Calculated properties

the GaIn$_2$P$_2$As(0 1 0) surface (space group Cm) (8.2 Å thick film) was studied in SCAN+rVV10 (remark: doubtful: it includes the strain energy of another functional's geometry), where its surface energy per unit area equals 0.76 J/m^2.

Within r2SCAN meta-GGA, ZnInScSe$_3$ (space group Cmcm) is found to have an enthalpy of formation of -1.15 eV atom⁻¹.

Zr on the Nb site (next to 4 Nb and 8 Pt) in Pt$_3$RhNb$_4$ (space group P4/mmm) (1 out of 16) was studied in r²SCAN+SOC (remark: doubtful: it includes the strain energy of another functional's geometry), where its substitution energy E$_{sub}$ equals -0.39 eV.

Zn$_3$HgS$_4$ (space group Pmn2$_1$) was studied in r2SCAN meta-GGA, where its lattice parameter along the a axis equals 7.787 Å, its unit-cell parameter b equals 6.740 Å and its c equals 6.400 Å.

Within SCAN+rVV10, Co substituting for Ga in Sr3Ga3Ge2NbO14 (space group P321) (1 in 6) is found to have a total spin magnetic moment of the cell of 4 μB and a highest spin magnetic moment among all atomic sites of 3.030 μB.

N on the C site (next to 2 Ge and 2 Si) in Ge$_3$Si$_7$C$_2$ (space group Cm) (1 out of 6) was studied in r2SCAN meta-GGA, where its substitution energy E$_{sub}$ equals -0.34 eV.

Ta on the Hf site in Heusler AlCo$_2$Hf (1 out of 8) was studied in DFT (PBEsol), where its lattice parameter along the a axis equals 5.955 Å, its average distance from the dopant site to its 8 nearest neighbors equals 2.530 Å and its lattice volume change on a per-atom basis equals -0.426 %.

Pd on the Nb site in Cr3Si-type Nb$_3$Si (1 out of 24) was studied in DFT (PBEsol), where its DOS near E$_F$ (about ±0.4 eV) equals 0.873 states/eV per atom.